AM05 predicts that Mg$_2$CdSc$_6$In$_3$ (space group C2/m) (remark: doubtful: it includes the strain energy of another functional's geometry) has an excess enthalpy over a mechanical mixture of P4/mmm MgSc$_2$In and P4/mmm CdSc$_2$In of 6.372 meV/atom.